DFT results

r2SCAN meta-GGA gives CIn8 (Fm-3m) a volume of 24.2 Å³/atom.

r2SCAN+U gives the (100) surface of La5Cr5O14 (C2) a surface energy of 1.44 J/m2.

r2SCAN meta-GGA gives Fe2O9W2 (R-3c) a net moment of 0.00 μB/atom.

DFT (PBEsol) predicts that the (11-2) Co2CrSi2V surface (P21/m) has a surface energy of 2.71 J/m2.

r2SCAN+rVV10 gives Ba2Sr4PbSnO2 (Cmmm) a net moment of 0.00 μB/atom.

r2SCAN+rVV10 gives dicopper selenide (Cu2Se) (P21/c) (no spin) a density of 6.97 g/cm³ and a cohesive energy of 3.78 eV/atom. Measurements on Cu2Se (phase not stated) find a cohesive energy of 3.34 eV per atom (heats of formation). Measurements on Cu2Se (α, Fm-3m) find a density of 6.8 g/cm³.

r2SCAN meta-GGA gives the (061) B2Mo2W surface (Cmmm) a surface energy of 3.19 J/m2.

r2SCAN meta-GGA gives Ag2IrO6W (C2) (remark: the magnetic order is undecided) a net moment of 0.10 μB/atom.

r2SCAN+rVV10 predicts that S4SnTe (P-3m1) has a bulk modulus of 33 GPa.

r2SCAN meta-GGA predicts that AuGa3O6 (P2/m) has a density of 7.83 g/cm³, an energy above competing phases of 111 meV/atom and a cohesive energy of 4.39 eV/atom.

r2SCAN+U gives In2NiO5Sr (Pbam) a density of 6.66 g/cm³.

r2SCAN+U predicts that AlInNi2O5 (P21) has a theoretical band gap of 2.35 eV.

r2SCAN meta-GGA predicts that Mn4Fe5 (I4/mmm) has an energy of formation of 0.03 eV/atom.

r2SCAN meta-GGA predicts that the (001) surface of scheelite-type YVO4 (I41/a) has an ionization energy of 7.57 eV.

r2SCAN meta-GGA gives CaGe2Hf (P21/m) a density of 7.01 g/cm³, an energy above competing phases of 45 meV/atom, a cohesive energy of 4.74 eV/atom and a states at Fermi level of 0.32 per eV per atom.

r2SCAN+U+rVV10 gives GeHgMnO4 (Pnma) a density of 7.44 g/cm³.